DFT results

When hexagonal Ni8MgLaB2 (P6/mmm) is calculated with r²SCAN, the K_0 is 162 GPa.
When orthorhombic BiSn3Pr2 (Cmmm) is calculated with r²SCAN, the K_0 is 56 GPa.
When ThGa2 (P6/mmm) is calculated with r2SCAN+rVV10, the K_0 is 104 GPa.
When Eu7Er8TaTe16 (R-3m) is calculated with r2SCAN+rVV10, the K_0 is 57 GPa.
We ran r²SCAN on monoclinic Bi2Au (C2/c) and found that its K_0 is 46 GPa.
We ran r²SCAN on orthorhombic Fe2Sr2O5 (Fmmm) and found that its K_0 is 121 GPa.
When Pa3Al (I4/mmm) is calculated with r²SCAN, the K_0 is 99 GPa.
We ran r²SCAN on cubic CoMn3Si (P213) and found that its K_0 is 131 GPa.
When orthorhombic AlLa3Ge (Pmc21) is calculated with GGA-PBEsol, the K_0 is 53 GPa.
When monoclinic AlC4N2H4Br3 (C2/c) is calculated with r2SCAN+D4, the K_0 is 14 GPa.
When orthorhombic Mn2PrO5 (Pbam) is calculated with r2SCAN+U, the K_0 is 167 GPa.
We ran r2SCAN+rVV10 on orthorhombic AuNa2Sb (Cmcm) and found that its K_0 is 30 GPa.
When orthorhombic CuRhSr2 (Amm2) is calculated with r²SCAN, the K_0 is 36 GPa.
When L11 NiCu (R-3m) is calculated with r²SCAN, the K_0 is 194 GPa.
When monoclinic Al3Pt2La (C2/m) is calculated with r²SCAN, the K_0 is 121 GPa.
We ran r2SCAN+rVV10 on orthorhombic Ag2SiTeS2 (Imm2) and found that its K_0 is 58 GPa.
We ran r²SCAN on orthorhombic Fe4SrNaAs4 (Cmmm) and found that its K_0 is 52 GPa.
We ran r²SCAN on hexagonal NbTa2C3 (P63/mmc) and found that its K_0 is 328 GPa.
When tetragonal Nb2Ba3S7 (I4/mmm) is calculated with r2SCAN+rVV10, the K_0 is 77 GPa.
We ran r²SCAN on Zn2Ta2O7 (Fd-3m) and found that its K_0 is 160 GPa.
We ran r2SCAN+rVV10 on tetragonal HgMgS2 (I-42d) and found that its K_0 is 61 GPa.
When tetragonal Fe2Ba3O6 (I4/mmm) is calculated with r2SCAN+U, the K_0 is 105 GPa.
When tetragonal Cr5V4 (I4/mmm) is calculated with r²SCAN, the K_0 is 125 GPa.
When orthorhombic NOF (P212121) is calculated with r2SCAN+rVV10, the K_0 is 11 GPa.